Calculations on orthorhombic GaAg3 (Imm2) with r²SCAN yield a density of states at the Fermi level of 0.26 per eV per atom.